{"formula": "formation of NiH(tmeda)Cl and BH2Cl from Ni(tmeda)Cl2 and BH3 by gas-phase ligand exchange", "case": "tmeda: tetramethylethylenediamine", "xc": "collision-limit rate theory on r2SCAN-D4//ωB97X-D3(BJ)", "remark": "not checked against measurements; no saddle was found, and the real rate may be far lower; a ground state's spin is unsure", "log10 of an upper limit on the rate constant (cm³ molecule⁻¹ s⁻¹) at 100 °C in the high-pressure limit": -17.2, "log10 of an upper limit on the rate constant (cm³ molecule⁻¹ s⁻¹) at 200 °C in the high-pressure limit": -15.2, "log10 of an upper limit on the rate constant (cm³ molecule⁻¹ s⁻¹) at 300 °C in the high-pressure limit": -14.0, "log10 of an upper limit on the rate constant (cm³ molecule⁻¹ s⁻¹) at 400 °C in the high-pressure limit": -13.1}
{"formula": "bare monoclinic ZrO2(-111)", "case": "etch step SF6(g) → F (on 1 Zr) + F (on 2 Zr) + SF4 (on 1 Zr), where the SF4 is held only through its F, with no bond from its S to the surface (SF6 breaking its S-F bond), 1.33 nm² cell", "xc": "HSE06-D3(BJ)//r2SCAN+rVV10", "remark": "not checked against measurements; the path was followed in a higher electronic state", "ΔE_rxn (separated reactants → product) [eV]": 0.16}
{"formula": "bare β-Si3N4(0001)", "case": "Cl atom (bonded to Zr) of intact adsorbed ZrCl4, coverage 0.67 per nm²", "xc": "r2SCAN+rVV10", "remark": "the surface is metastable, as it has a lower form", "Cl-Zr bond distance [angstrom]": 2.39, "Δz above the uppermost heavy atom of the adsorbate-free surface [angstrom]": 3.2}
{"formula": "amorphous In-Ga-Zn oxide (In:Ga:Zn = 4:2:3)", "case": "O atom (bonded to 4 In; 2.52 Å from the defect) at interstitial H (charge -1; as H on metal; nearest metals In at 1.9 Å, In at 1.9 Å, Ga at 2.8 Å, Ga at 2.9 Å and In at 3.2 Å)", "xc": "r²SCAN", "remark": "not checked against measurements; a learned potential made the glass; usually not the lowest form at this charge; without the cell's charged background, about 0.2 eV higher per unit of positive charge; with the core hole its sign may differ", "O 1s binding energy shift in the initial-state approximation, relative to the O mean in the pristine film [eV]": 0.20, "initial-state O 1s core-level binding energy shift relative to the same atom in the defect-free structure [eV]": -0.24}
{"formula": "the Σ25 (710)[001] symmetric tilt grain boundary in fcc Ir", "xc": "r2SCAN + Landauer transport", "remark": "this method missed its lab check; may not be converged", "RA product [fΩ m²]": 0.433, "average reflection probability R [%]": 46.8, "Landauer conductance per unit area [×10¹⁵ S/m²]": 1.082}
{"formula": "B2 RuAl", "sg": "#221", "case": "Ru-site vacancy (VRu)", "xc": "r²SCAN", "remark": "not checked against measurements", "relaxation volume [Å^3]": -1.5, "dE_f/dε for biaxial strain in the (001) plane, tension positive [meV/%]": 22, "strain derivative of the defect formation energy under uniaxial tension along [100] [meV/%]": 7}
{"formula": "monoclinic Ga2O3", "case": "Ga-site vacancy (VGa), Ga sublattice position coordinated by 4 O atoms, mean separation 1.84 Å, total spin magnetization 2 μB (charge state +1), 1 μB (charge state 0)", "xc": "DD-r2SCAN", "remark": "the same atoms are lower as another defect; one charge is never the lowest (negative U); such values missed their lab check", "vertical PL energy, conduction band electron captured by the defect at q = +1 [eV]": 1.55, "vertical photoionisation energy for electron release from charge state 0 [eV]": 4.42}
{"formula": "AlH(CH3O)(ads) → AlH(ads) + CH3O(ads) on Al3Ta(110) with Al termination", "xc": "harmonic transition-state theory on rev-vdW-DF2", "remark": "this method missed its lab check on barriers; the saddle has no imaginary mode on a rigid slab", "log10 kf(200 °C) in s⁻¹": 6.4, "log10 kf(300 °C) in s⁻¹": 7.5, "log10 kf(400 °C) in s⁻¹": 8.3, "log10 of the reverse rate coefficient in s⁻¹ per surface site at 300 °C, for unit coverages of the reacting species": 12.8}
{"formula": "ZnInGaO4", "sg": "#160", "case": "H on the O site (HO), ordered crystal model, O site in a 1 Ga/3 Zn coordination shell, defect charge q = +1, N_def = 1×10^20 cm^-3, phonon-electron scattering omitted", "xc": "r2SCAN + T-matrix and Boltzmann transport", "remark": "this method missed its lab check on dopants that give free carriers; the defect's scattering is probably a little low; the real, disordered material conducts heat much less well", "average phonon-defect relaxation rate 1/τ at 0.5 THz, force-constant change only [ns⁻¹]": 0.012, "average phonon-defect relaxation rate 1/τ at 1 THz, force-constant change only [ns⁻¹]": 0.20, "average phonon-defect relaxation rate 1/τ at 1.5 THz, force-constant change only [ns⁻¹]": 1.4, "average phonon-defect relaxation rate 1/τ at 2 THz, force-constant change only [ns⁻¹]": 15, "average phonon-defect relaxation rate 1/τ at 3 THz, force-constant change only [ns⁻¹]": 68, "average phonon-defect relaxation rate 1/τ at 4 THz, force-constant change only [ns⁻¹]": 56}
{"formula": "bare Ru(0001)", "case": "reaction MoO2Cl2 → MoOCl* + O* + Cl* (in which further bonds part too), 1.01 nm² cell, gas at 10 Pa", "xc": "transition-state theory on rev-vdW-DF2//r2SCAN+rVV10", "remark": "this method missed its lab check on sticking probabilities; a higher saddle may lie on the way; the adsorbed molecule has a nearly broken bond; the saddle may be that of another motion; with estimated vibrations", "log10 of the rate constant from the adsorbed state in s⁻¹ at 250 °C": 7.6}
{"formula": "elementary step CH3CH(CH3)NCCHNC(C)CH3* → CH3CH(CH3)NCCHN* + CH3CC* on CoAl(110) with mixed Al/Co termination", "xc": "r2SCAN+rVV10//rev-vdW-DF2", "remark": "the same calculation in rev-vdW-DF2 missed its lab check; the program warned about an electronic state; the slab's lower magnetic state isn't used", "energy barrier for the surface reaction from the adsorbed initial state [eV]": 0.73}
{"formula": "Mo(110) with 3.6 O per nm² on its terrace", "case": "etch step *MoO2 + *O → MoO3(g) (the Mo is an adatom, and takes O from the terrace), 1.12 nm² cell", "xc": "transition-state theory on rev-vdW-DF2//r2SCAN+rVV10", "remark": "not checked against measurements; a lower path may exist; its electronic state is in doubt; the products lie above the transition state", "log10(k/s⁻¹) for barrier crossing at 25 °C": -8.5, "log10(k/s⁻¹) for barrier crossing at 250 °C": 0.8, "log10(k/s⁻¹) for barrier crossing at 600 °C": 5.8}
{"formula": "interstitial Se inside the layer in free-standing monolayer MoSSe (Janus 2H)", "xc": "r2SCAN+rVV10", "stable charge state at midgap Fermi level [e]": 0.00}
{"formula": "Ru2B3", "sg": "#194", "xc": "GGA-PBEsol", "remark": "not checked against measurements", "squared Drude plasma frequency (ħω_p)² along a [eV²]": 25.9, "squared Drude plasma frequency (ħω_p)² along c [eV²]": 17.8}
{"formula": "bare anatase TiO2(101)", "case": "etch step *TiCl3 + HCl(g) → *TiCl3-Cl + H (on 1 O) (HCl splitting its H-Cl bond; once the site has reacted with 3 HCl), 1.16 nm² cell", "xc": "ωB97M-V//r2SCAN+rVV10", "remark": "not checked against measurements", "adsorption energy E_ads prior to reaction, with negative values for exothermic adsorption [eV]": -0.66}
{"formula": "t-phase ZrO2 (P42/nmc) with 12.5% Lu (cation-site basis) and 3.12% compensating O vacancies (O-site basis)", "case": "fully relaxed Zr28Lu4O62 supercell, one special quasi-random structure", "xc": "GGA-PBEsol", "remark": "the same calculation in r2SCAN+rVV10 missed its lab check", "relative energy with respect to the ferroelectric Pca2_1 phase [meV per formula unit]": -30.9}
{"formula": "polar orthorhombic ZrO2 (space group Pca2_1) with 6.25% of the cations replaced by Y and 6.25% by Ta", "case": "(001)-oriented film at 0% biaxial strain, single Zr28Y2Ta2O64 special quasirandom structure, lowest unconstrained polarization-switching path found for 32 formula units", "xc": "r2SCAN+rVV10", "remark": "not checked against measurements; its saddle is one of uniform reversal", "activation barrier for ferroelectric switching [meV per formula unit]": 32.3}
{"formula": "rocksalt MgO", "case": "P on the O site (PO), spin magnetic moments of 1 and 0 μB in charge states 0 and -1, respectively", "xc": "HSE", "generalised configuration coordinate offset ΔQ between the 0 and -1 charge states [amu^½ Å]": 1.31, "peak atomic displacement for the 0/-1 charge-state pair [angstrom]": 0.08}
{"formula": "B-doped rocksalt AlN with 20.8% of the cation sites substituted", "case": "fully relaxed Al38B10N48 supercell, one special quasi-random structure", "xc": "GGA-PBEsol", "remark": "the same calculation in r2SCAN+rVV10 missed its lab check", "energy referenced to the wurtzite polymorph [meV per formula unit]": 398.6}
{"formula": "a-InGaZnO (In:Ga:Zn = 1:3:2)", "case": "In atom (with a share of the trapped electrons; neighbours O at 2.07, 2.20, 2.28 and 2.44 Å; nearest metal Ga at 2.57 Å; 2.84 Å from the defect) at interstitial H (charge -1; as a hydroxyl; nearest metals Ga at 2.4 Å, Ga at 2.5 Å, Zn at 2.6 Å, Zn at 2.7 Å and In at 2.8 Å)", "xc": "r²SCAN", "remark": "a learned potential made the glass; metals trap two of the electrons, and in HSE06 such forms are almost never as stable as charge +1", "s-electron gain inside the atomic sphere vs. the same atom with no defect": 0.10}
{"formula": "the gas-phase dissociative ionization e⁻ + EtPO3H2 → CH3CH2P(O)OH⁺ + OH + 2 e⁻", "case": "parent molecule: ethylphosphonic acid", "xc": "ωB97M-V//ωB97X-D3(BJ)", "remark": "not checked against measurements", "thermochemical reaction threshold ΔE(0 K) [eV]": 12.40}
{"formula": "Cu_2 cluster on the clean AlN(10-10) surface", "case": "lowest-lying isomer found, unreacted with the support", "xc": "GGA-PBEsol", "remark": "the same calculation in r2SCAN+rVV10 missed its lab check; the flat form isn't level", "Eb/n relative to isolated adatoms (positive = attractive) [eV]": 0.50, "binding energy of one atom to the rest of the adsorbed cluster, relative to an isolated adatom (positive if bound) [eV]": 0.99, "E_form per atom (vs. bulk metal) [eV]": 1.19, "average binding energy per atom of the supported cluster, free-atom reference (positive = bound) [eV]": 2.89}
{"formula": "densified form of amorphous SiO2", "case": "reaction Si-O + H2O → Si-OH + H-O of one molecule with one Si-O bond, product of attack on a representative 1.62 Å Si–O bond, attacked Si initially coordinated by 4 O, leaving O by 2 Si at 137° to that bond", "xc": "r2SCAN+rVV10", "remark": "the glass is a bond-switching model; other bonds change too; the attacked bond doesn't fully break", "q_Bader(attacked Si) [e]": 3.27, "q_Bader(leaving O) [e]": -1.48, "net atomic charge of the molecule's O from Bader analysis [e]": -1.48, "QTAIM charge of the transferred H atom [e]": 0.66}
{"formula": "H interstitial near the nitrided SiO2/4H-SiC interface on the polar (0001) and (000-1) faces", "case": "2.1 Å into the 4H-SiC from interface 2, the C face, (000-1), of 4H-SiC against nitrided SiO2, bonded to 1 C at charge +1, bonded to 1 C at charge -1", "xc": "r²SCAN", "remark": "one site in one model; the same calculation in HSE06 missed its lab check", "E(+1/0) − EV in terms of the 4H-SiC valence band edge [eV]": 0.73, "E(0/-1) − EV in terms of the 4H-SiC valence band edge [eV]": 1.21}
{"formula": "the aqueous equilibrium [In(H2O)6]³⁺ + C6H4NO2⁻ ⇌ [In(C6H4NO2)(H2O)4]²⁺ + 2 H2O", "case": "ligand, in any protonation state: picolinate", "xc": "ωB97M-V/C-PCM//B3LYP-D4 with no outer waters", "remark": "the same calculation in ωB97M-V/SMD missed its lab check", "log₁₀ K_bind (25 °C)": 25.9}
{"formula": "bare W(110)", "case": "reaction aniline → C6H6N* + H* (by C-H scission), 1.13 nm² cell", "xc": "RPBE//r2SCAN+rVV10", "remark": "r2SCAN+rVV10 missed its lab check on barriers", "ETS − EIS, with the adsorbed state as initial state (IS) [eV]": 0.90, "saddle-point energy relative to the isolated reactants [eV]": -0.43}
{"formula": "amorphous In-Ga oxide (In:Ga = 1:1)", "case": "O atom (neighbours Ga at 1.81 Å (which has 4 O), Ga at 1.83 Å (4 O), In at 2.19 Å (6 O); 1.63 Å from the defect) at an O vacancy (charge +2; the missing O was bonded to 1 In and 3 Ga; nearest metals In at 2.0 Å, Ga at 2.3 Å, Ga at 2.5 Å, Ga at 2.6 Å and Ga at 2.9 Å), 1 eV broadening, energy scale calibrated to ZnO's measured peak", "xc": "r2SCAN with a full core hole", "remark": "such values missed their lab check; a learned potential made the glass", "5th peak energy in O K-XANES (of 6 peaks) [eV]": 544.0, "6th peak energy in O K-XANES (of 6 peaks) [eV]": 547.5}
{"formula": "molybdenum atom replacing tellurium in a free-standing 2H-MoTe2 monolayer", "xc": "HSE", "remark": "such values missed their lab check", "(2+/1+) double donor level above the valence band [eV]": -0.38, "(2+/1+) double donor level below the conduction band [eV]": 1.95, "(+2/+1) charge transition level relative to the vacuum level [eV]": -5.60, "(1+/0) donor level above the valence band [eV]": 0.29, "(1+/0) donor level below the conduction band [eV]": 1.28, "(+1/0) charge transition level relative to the vacuum level [eV]": -4.93}
{"formula": "reaction [Co(C3H4N2)(H2O)5]²⁺ + C3H4N2 ⇌ [Co(C3H4N2)2(H2O)4]²⁺ + H2O in aqueous solution", "case": "ligand, in any protonation state: imidazole", "xc": "ωB97M-V/C-PCM//B3LYP-D4 with no outer waters", "remark": "the same calculation in ωB97M-V/SMD missed its lab check", "log₁₀ K_bind (25 °C)": 5.7}
{"formula": "Sn atom inserted into amorphous Al2O3", "case": "charge state q = 0, lowest-energy site per supercell, averaged over supercells", "xc": "HSE06 on r2SCAN geometries", "remark": "not checked against measurements; a learned potential made the glass", "solution energy referenced to the isolated Sn atom [eV]": 0.23}
{"formula": "a-SiOCN containing 11 at.% H (Si40O40N18C10H14 cell)", "case": "reaction Si-C + HF → Si-F + H-C of one molecule with one Si-C bond, at one 1.84 Å bond picked for a low transition state, with the attacked Si bonded to 2 O, 1 N and 1 C, and the leaving C to 4 Si at angles of 96°, 103° and 119° to the bond", "xc": "r2SCAN on r2SCAN+rVV10 geometries", "remark": "the same calculation in r2SCAN+rVV10 missed its lab check on reaction energies; the glass is a bond-switching model", "ΔE_rxn (vs. free molecule + empty glass, negative = favourable) [eV]": -1.21}
{"formula": "non-crystalline In-Zn oxide of metal composition In:Zn = 2:1", "case": "O atom (bonded to 3 In and 1 Zn at 2.07 to 2.33 Å), non-defective cell, melt-quench realization 2", "xc": "r2SCAN with semicore states", "remark": "such values missed their lab check; a learned potential made the glass", "electric quadrupole coupling constant C_Q of the O-17 nucleus [MHz]": -2.57}